DFT results

## low-density a-InGaZnO₄ (ρ = 5.53 g/cm³), hydroxyl's O at interstitial H (charge +1)
r²SCAN with half a core hole results
remark: such values missed their lab check; a learned potential made the glass; some sites aren't minima in HSE06; some sites include a lasting rearrangement of the glass
onset of the O K-edge absorption (where the cross-section reaches 0.25 Mb, with 1 eV broadening, calibrated to ZnO's measured peak, mean over 37 sites): 533.65 eV
onset of the O K-edge absorption (where the cross-section reaches 0.25 Mb, with 1 eV broadening, calibrated to ZnO's measured peak, lowest of 37 sites): 532.45 eV
onset of the O K-edge absorption (where the cross-section reaches 0.25 Mb, with 1 eV broadening, calibrated to ZnO's measured peak, highest of 37 sites): 534.97 eV
scatter (1σ) of the onset of the O K-edge absorption (over 37 sites): 0.66 eV
onset of the O K-edge absorption (where the cross-section reaches 0.25 Mb, with 1 eV broadening, calibrated to ZnO's measured peak, mean over the 7 sites where it's bonded to 1 Ga and 2 Zn): 534.55 eV
onset of the O K-edge absorption (where the cross-section reaches 0.25 Mb, with 1 eV broadening, calibrated to ZnO's measured peak, mean over the 6 sites where it's bonded to 2 In): 533.09 eV